Computed values

When SrCa2S3 in P-3m1, No. 164 is calculated with MACE-MPA-0+D3(BJ) (machine-learned potential), the elastic modulus C44 is 48.32 GPa, the ν_VRH is 0.228, the aggregate compressional wave velocity VP is 6.023 km s⁻¹, the transverse sound velocity vt of the polycrystalline aggregate is 3.577 km s⁻¹ and the elastic Debye temperature θD is 409.4 K.

We ran PET-OMat-S+D3(BJ) (machine-learned potential) on MgSc2GeN4 in I-42m, No. 121 and found that its elastic modulus C44 is 67.20 GPa, its ν_VRH is 0.333, its aggregate compressional wave velocity VP is 7.477 km s⁻¹, its transverse sound velocity vt of the polycrystalline aggregate is 3.742 km s⁻¹ and its elastic Debye temperature θD is 529.5 K.